Calculated properties

- CH₃CH(CH₃)OH on EtCp-precovered Ir(111) (1.9 EtCp/nm²), 1.61 nm² cell: rev-vdW-DF2 (remark: this method missed its lab check on clean surfaces; the clean surface's cell may differ in width; it binds differently on the clean surface) adsorption energy difference from the bare surface (positive if weaker) 0.15 eV
- CH₃OH on C₂H₅-precovered Ru(0001) (5.9 C₂H₅/nm²), 1.02 nm² cell: RPBE//rev-vdW-DF2 (remark: the same calculation in rev-vdW-DF2 missed its lab check on clean surfaces; it binds differently on the clean surface) adsorption energy difference from the bare surface (positive if weaker) 0.32 eV
- Mo(CH2CHCH2)Cp(CO)2 adsorbed on Mo(321) precovered with 10.8 H per nm², 1.67 nm² cell: r2SCAN+rVV10//rev-vdW-DF2 (remark: the same calculation in rev-vdW-DF2 missed its lab check on clean surfaces; an adsorbate's ring lies on the surface, and has nearly left its metal; an adsorbed state may be short-lived) adsorption energy difference from the bare surface (positive if weaker) 2.79 eV
- SiH₃N(CH₃)₂ on CoSi(100) with mixed Co/Si termination and a Me-amd precoverage of 3.2 per nm², 1.56 nm² cell, Me-amd: N,N'-dimethylacetamidinate: rev-vdW-DF2 (remark: this method missed its lab check on clean surfaces; it may split as it lands; an adsorbed state may be short-lived; the layer has a lower arrangement that the search missed; the clean surface's cell may differ in width) adsorption energy difference from the bare surface (positive if weaker) 1.55 eV